DFT results

AlNi (space group Pm3̄m), free-standing (100) slab, 1.29 nm thick,, 9 atomic planes, both outermost planes Al, [010] transport at 300 K | r2SCAN (remark: not checked against measurements) | width-normalised Sharvin conductance GSh/W: 15.4 G₀/nm | ballistic electrical conductance divided by cross-section area: 0.926 ×10¹⁵ S/m² | ballistic conductance per area normalized to the bulk value: 0.938 | σ/σ_bulk (same constant τ): 0.956
Ir (space group Fm3̄m), free-standing (100) slab, 1.16 nm thick,, slab of 6 atomic layers, ordered F adlayer (6.7 atoms/nm²) on the top surface, 300 K, transport along [001] | PBEsol on rescaled r2SCAN geometries (remark: not checked against measurements) | conductance per unit width in the ballistic limit (Fermi energy shifted by -0.2 eV): 21.5 G₀/nm | conductance per unit width in the ballistic limit (Fermi energy shifted by -0.1 eV): 19.9 G₀/nm | conductance per unit width in the ballistic limit (Fermi energy shifted by +0.1 eV): 19.3 G₀/nm | conductance per unit width in the ballistic limit (Fermi energy shifted by +0.2 eV): 18.3 G₀/nm
WC (space group P6̄m2), free-standing (0001) slab, 0.43 nm thick,, 3 atomic planes, both outermost planes W, [11̄00] transport at 300 K | RPBE on rescaled r2SCAN geometries (remark: not checked against measurements; very sensitive to the Fermi level) | conductance per unit width in the ballistic limit (Fermi energy shifted by -0.2 eV): 2.97 G₀/nm | conductance per unit width in the ballistic limit (Fermi energy shifted by -0.1 eV): 2.86 G₀/nm | conductance per unit width in the ballistic limit (Fermi energy shifted by +0.1 eV): 4.45 G₀/nm | conductance per unit width in the ballistic limit (Fermi energy shifted by +0.2 eV): 6.09 G₀/nm
Rh (space group Fm3̄m), free-standing (100) slab, 2.28 nm thick,, 12 atomic layers thick, [001] transport direction, T = 300 K | PBEsol + non-self-consistent spin-orbit coupling on rescaled r2SCAN geometries (remark: not checked against measurements) | conductance per unit width in the ballistic limit (Fermi energy shifted by -0.2 eV): 52.4 G₀/nm | conductance per unit width in the ballistic limit (Fermi energy shifted by -0.1 eV): 52.2 G₀/nm | conductance per unit width in the ballistic limit (Fermi energy shifted by +0.1 eV): 52.4 G₀/nm | conductance per unit width in the ballistic limit (Fermi energy shifted by +0.2 eV): 53.6 G₀/nm
Nb (space group Im3̄m), free-standing (100) slab, 1.16 nm thick,, 7 atomic layers thick, [011] transport direction, T = 300 K | PBEsol on rescaled r2SCAN geometries (remark: not checked against measurements) | width-normalised Sharvin conductance GSh/W: 16.8 G₀/nm | ballistic electrical conductance divided by cross-section area: 1.13 ×10¹⁵ S/m² | ballistic conductance per area normalized to the bulk value: 0.591 | σ/σ_bulk (same constant τ): 0.462
TiN (space group Fm3̄m), free-standing (100) slab, 1.06 nm thick,, 5 atomic layers thick, [001] transport direction, T = 300 K | RPBE on rescaled r2SCAN geometries (remark: not checked against measurements) | conductance per unit width in the ballistic limit (Fermi energy shifted by -0.2 eV): 15.0 G₀/nm | conductance per unit width in the ballistic limit (Fermi energy shifted by -0.1 eV): 15.5 G₀/nm | conductance per unit width in the ballistic limit (Fermi energy shifted by +0.1 eV): 16.2 G₀/nm | conductance per unit width in the ballistic limit (Fermi energy shifted by +0.2 eV): 16.2 G₀/nm
NiSi (space group Pnma), free-standing (010) slab, 0.67 nm thick,, 4 atomic layers thick, [100] transport direction, T = 300 K | RPBE on rescaled r2SCAN geometries (remark: not checked against measurements) | conductance per unit width in the ballistic limit (Fermi energy shifted by -0.2 eV): 5.03 G₀/nm | conductance per unit width in the ballistic limit (Fermi energy shifted by -0.1 eV): 5.83 G₀/nm | conductance per unit width in the ballistic limit (Fermi energy shifted by +0.1 eV): 5.12 G₀/nm | conductance per unit width in the ballistic limit (Fermi energy shifted by +0.2 eV): 4.67 G₀/nm
ZrN (space group Fm-3m), free-standing 1.19 nm thick (111) film, 9 atomic layers, both faces Zr-terminated, 300 K, current along [1-21] | r2SCAN (remark: not checked against measurements; magnetic here, unlike the bulk, perhaps spuriously) | width-normalised Sharvin conductance GSh/W: 8.58 G₀/nm | ballistic electrical conductance divided by cross-section area: 0.558 ×10¹⁵ S/m² | ballistic conductance per area normalized to the bulk value: 0.493 | σ/σ_bulk (same constant τ): 0.213 | ratio of majority-spin to total ballistic conductance: 36 %
Ag (space group Fm3̄m), free-standing (111) slab, 1.9 nm thick,, 8 atomic layers thick, [101̄] transport direction, T = 300 K | PBEsol + non-self-consistent spin-orbit coupling on rescaled r2SCAN geometries (remark: not checked against measurements) | width-normalised Sharvin conductance GSh/W: 22.4 G₀/nm | ballistic electrical conductance divided by cross-section area: 0.926 ×10¹⁵ S/m² | ballistic conductance per area normalized to the bulk value: 1.00 | σ/σ_bulk (same constant τ): 0.947
NbP (space group I4₁md), free-standing (100) slab, 0.67 nm thick,, 4 atomic layers thick, [001] transport direction, T = 300 K | r2SCAN (remark: not checked against measurements) | conductance per unit width in the ballistic limit (Fermi energy shifted by -0.2 eV): 1.50 G₀/nm | conductance per unit width in the ballistic limit (Fermi energy shifted by -0.1 eV): 1.45 G₀/nm | conductance per unit width in the ballistic limit (Fermi energy shifted by +0.1 eV): 2.93 G₀/nm | conductance per unit width in the ballistic limit (Fermi energy shifted by +0.2 eV): 2.65 G₀/nm
TiSi₂ (space group Fddd), free-standing (010) slab, 0.62 nm thick,, 9-atomic-layer slab, a shortest and c longest, Si termination on both sides, each cut 0.72 Å above the next Ti plane, ordered Cl overlayer adsorbed on the top side at a coverage of 4.9 atoms nm⁻², T = 300 K, I ∥ [101̄] | PBEsol on rescaled r2SCAN geometries (remark: not checked against measurements) | width-normalised Sharvin conductance GSh/W: 2.61 G₀/nm | ballistic electrical conductance divided by cross-section area: 0.329 ×10¹⁵ S/m² | ballistic conductance per area normalized to the bulk value: 0.562 | σ/σ_bulk (same constant τ): 0.267 | fraction of the adsorbate-free film's ballistic conductance along the same lattice direction: 0.719
NbSi2 (space group P6222), free-standing 0.44 nm thick (0001) film, 2 atomic layers, 300 K, current along [10-10] | PBEsol on rescaled r2SCAN geometries (remark: not checked against measurements) | width-normalised Sharvin conductance GSh/W: 4.42 G₀/nm | ballistic electrical conductance divided by cross-section area: 0.784 ×10¹⁵ S/m² | ballistic conductance per area normalized to the bulk value: 2.25 | σ/σ_bulk (same constant τ): 2.96
Mo (space group Im3̄m), free-standing (110) slab, 2.23 nm thick,, 10 atomic layers thick, [11̄1̄] transport direction, T = 300 K | r2SCAN (remark: not checked against measurements) | conductance per unit width in the ballistic limit (Fermi energy shifted by -0.2 eV): 34.7 G₀/nm | conductance per unit width in the ballistic limit (Fermi energy shifted by -0.1 eV): 34.7 G₀/nm | conductance per unit width in the ballistic limit (Fermi energy shifted by +0.1 eV): 37.9 G₀/nm | conductance per unit width in the ballistic limit (Fermi energy shifted by +0.2 eV): 41.0 G₀/nm
Co (space group P6₃/mmc), free-standing (0001) slab, 0.2 nm thick,, 1 atom thick, at 300 K, current in the [11̄00] direction | PBEsol (remark: not checked against measurements) | conductance per unit width in the ballistic limit (Fermi energy shifted by -0.2 eV): 7.39 G₀/nm | conductance per unit width in the ballistic limit (Fermi energy shifted by -0.1 eV): 7.67 G₀/nm | conductance per unit width in the ballistic limit (Fermi energy shifted by +0.1 eV): 8.05 G₀/nm | conductance per unit width in the ballistic limit (Fermi energy shifted by +0.2 eV): 8.13 G₀/nm
AlMo₃ (space group Pm3̄n), free-standing (100) slab, 0.43 nm thick,, 3 atomic planes, top and bottom surfaces both Al/Mo-terminated, 300 K, in-plane transport along the more conductive <100> direction | RPBE on rescaled r2SCAN geometries (remark: not checked against measurements; functionals differ widely on its moments) | conductance per unit width in the ballistic limit (Fermi energy shifted by -0.2 eV): 5.65 G₀/nm | conductance per unit width in the ballistic limit (Fermi energy shifted by -0.1 eV): 4.54 G₀/nm | conductance per unit width in the ballistic limit (Fermi energy shifted by +0.1 eV): 4.73 G₀/nm | conductance per unit width in the ballistic limit (Fermi energy shifted by +0.2 eV): 3.99 G₀/nm
MoP (space group P6̄m2), free-standing (0001) slab, 1.75 nm thick,, 11 atomic planes, both outermost planes P, [112̄0] transport at 300 K | PBEsol on rescaled r2SCAN geometries (remark: not checked against measurements) | conductance per unit width in the ballistic limit (Fermi energy shifted by -0.2 eV): 8.96 G₀/nm | conductance per unit width in the ballistic limit (Fermi energy shifted by -0.1 eV): 9.58 G₀/nm | conductance per unit width in the ballistic limit (Fermi energy shifted by +0.1 eV): 14.1 G₀/nm | conductance per unit width in the ballistic limit (Fermi energy shifted by +0.2 eV): 12.9 G₀/nm